First-principles data

MoW2Te6 (space group C2/m, no. 12) by r2SCAN+rVV10 → mean bond length between the W site and its 8 nearest neighbours 2.842 Å